First-principles data

InGaPAs (R3m) (+2% biaxial strain in the (0001) plane, other dimensions held) was studied in PBE, where its E_strained − E_unstrained equals 8.428 meV per atom and its mean in-plane normal stress in the tension-positive convention equals 2.656 GPa.
In2NP (R3m, no. 160) (-1% biaxial strain in the (0001) plane) was studied in PBE, where its E_strained − E_unstrained equals 2.149 meV per atom and its mean in-plane normal stress in the tension-positive convention equals -1.538 GPa.
Within rigid-ion Morse (force field), ZnSiO3 (Cm, no. 8) (-1% uniaxial strain along [001]) is found to have an E_strained − E_unstrained of 0.412 meV per atom and a uniaxial normal stress (compression negative) of -1.274 GPa.
Within EAM (force field), L12 TaCo3 (Pm-3m, no. 221) (+1.5% biaxial strain in the (110) plane, other dimensions held) is found to have an E_strained − E_unstrained of 8.706 meV per atom and a mean in-plane normal stress in the tension-positive convention of 7.315 GPa.
Within MACE-MPA-0 (machine-learned potential), GeSi6C6Sn (R3m, no. 160) (+2% uniaxial strain along [11-20]) is found to have an E_strained − E_unstrained of 3.421 meV per atom and a uniaxial normal stress (compression negative) of 4.343 GPa.
Within SevenNet-l3i5 (machine-learned potential), Pb2ZrTiO6 (Pmm2) (+2.4% biaxial strain in the (001) plane) is found to have an E_strained − E_unstrained of 7.056 meV per atom and a mean in-plane normal stress in the tension-positive convention of 3.562 GPa.
Within PBEsol, SnSiO4 (Cmmm) (-0.5% biaxial strain in the (001) plane) is found to have an E_strained − E_unstrained of 0.845 meV per atom and a mean in-plane normal stress in the tension-positive convention of -2.141 GPa.
quartz (SiO2) (P3221, no. 154) (+1.5% biaxial strain in the (11-20) plane, other dimensions held) was studied in non-SCC DFTB (tight binding), where its E_strained − E_unstrained equals 1.215 meV per atom and its mean in-plane normal stress in the tension-positive convention equals 1.086 GPa.
Within PET-OMat-S (machine-learned potential), Ga2TeSe (R-3m) (+2% biaxial strain in the (11-20) plane) is found to have an E_strained − E_unstrained of 3.660 meV per atom and a mean in-plane normal stress in the tension-positive convention of 1.253 GPa.
AlB2N3 (Cmc21) (+1.2% shear strain between [010] and [001]) was studied in PBE, where its E_strained − E_unstrained equals 0.793 meV per atom and its shear stress component equals 2.885 GPa.
Within MACE-MPA-0 (machine-learned potential), LiInSeTe (I212121, no. 24) (-0.75% biaxial strain in the (001) plane) is found to have an E_strained − E_unstrained of 0.334 meV per atom and a mean in-plane normal stress in the tension-positive convention of -0.240 GPa.
MgCd4ZnS6 (P3m1) (+1.2% biaxial strain in the (10-10) plane) was studied in PET-MAD-S 1.6 (machine-learned potential), where its E_strained − E_unstrained equals 1.892 meV per atom and its mean in-plane normal stress in the tension-positive convention equals 1.036 GPa.